{"compound": "B diffusing outward at the Si-terminated (112) surface of WSi2 (tetragonal)", "system": "boron at 1.2 atoms per nm², moving from its lowest energy minimum at depths of 2.15 to 4.3 Å to its lowest at depths up to 2.15 Å", "method": "r²SCAN+rVV10 + harmonic transition-state theory on rescaled rev-vdW-DF2 geometries and vibrations", "remark": "not checked against measurements; a lower route may have been missed; the saddle leads to a state with a displaced host atom", "log₁₀(k/s⁻¹) at 200 °C": 2.8, "log₁₀(k/s⁻¹) at 300 °C": 4.6, "log₁₀(k/s⁻¹) at 400 °C": 5.9}
{"compound": "amorphous indium-zinc oxide (1:3 In:Zn)", "system": "In atom (bonded to 5 O at 2.09 to 2.25 Å), quenched structure 7, no defects", "method": "HSE06 on r²SCAN geometries", "remark": "such values missed their lab check, which had only other elements; a learned potential made the glass", "C_Q (e²qQ/h) of ¹¹⁵In [MHz]": 297}
{"compound": "solid Ti(C4H12AsClN2)(NMe2)Cl3 (C4H12AsClN2 has SMILES CN(C)[As](Cl)N(C)C)", "system": "molecular crystal, space group P21/c, 4 formula units per primitive cell", "method": "rev-vdW-DF2", "remark": "this method missed its lab check on differences between like compounds; this functional's sublimation energies depend on the pseudopotentials", "ΔH_subl at T = 298 K [kJ mol⁻¹]": 126.3}
{"compound": "excess Co atom in non-crystalline Na2Si2O5", "system": "in charge state -1, EF = (E_VBM + E_CBM)/2, averaged over the most favourable site per cell", "method": "PBEsol on r²SCAN geometries", "remark": "not checked against measurements; a learned potential made the glass", "solution energy relative to bulk Co [eV]": 4.76, "solution energy relative to an isolated Co atom [eV]": -1.06}
{"compound": "clean Cu(111)", "system": "C atom (bonded to 3 H and C; one of 2 alike) of intact adsorbed SiH3(NEt2), areal coverage of 1.14 per square nanometer", "method": "PBEsol ΔSCF on r²SCAN+rVV10 geometries", "remark": "not checked against measurements; the hole is probably overscreened in this small cell", "core-level C 1s binding-energy shift (relative to C bonded to 3 H and C in gaseous SiH3(NEt2), after adding the adsorbate-free surface's work function) [eV]": -0.81}
{"compound": "α-cristobalite SiO2(101) with 4.9 single silanols per nm²", "system": "reaction O-H* + BCl3 + NMe3 → O-BCl2* + NMe3·HCl (first ligand exchange), 1.63 nm² cell", "method": "transition-state theory on r²SCAN+rVV10", "remark": "this method missed its lab check on barriers; a higher saddle may lie on the way; other bonds change too", "base-10 log of the elementary-step rate constant, in s⁻¹, from the adsorbed initial state at 100 °C": 3.1, "base-10 log of the elementary-step rate constant, in s⁻¹, from the adsorbed initial state at 200 °C": 5.5, "base-10 log of the elementary-step rate constant, in s⁻¹, from the adsorbed initial state at 300 °C": 7.1, "base-10 log of the elementary-step rate constant, in s⁻¹, from the adsorbed initial state at 400 °C": 8.2}
{"compound": "cubic diamond (C)", "system": "substitutional selenium, M_tot = 1 μ_B at q = +1, M_tot = 0 μ_B at q = 0", "method": "DFT-r2SCAN", "remark": "this method missed its lab check", "donor level (+/0) above Ev [eV]": 3.27, "donor level (+/0) below Ec [eV]": 1.09}
{"compound": "reaction Si2H6* → 2 SiH3* on Ni-terminated δ-Ni2Si(100) (axes b < a < c) precovered with 2.9 PF3 per nm²", "system": "slab cell with a surface area of 1.05 nm²", "method": "harmonic transition-state theory on RPBE//rev-vdW-DF2", "remark": "the layer rearranges into a higher form than its reference, and a lower one may exist; the barrier may be too high, as the path starts above the reactants' lowest state; the saddle has no imaginary mode on a rigid slab; the barrier may be too low, as DFT didn't follow the whole path; an earlier saddle may be higher", "log10(k_rev/s⁻¹) at 300 °C, per site at unit coverages": 0.5}